Calculated properties

Compound  Symmetry  Case  Theory  Formation energy [eV]
In2Ga2P3As  R3m  Vac_P^{0} defect (site 3 of 6), 48-atom cell, from the pure elements  PET-OMat-S (machine-learned potential)  2.44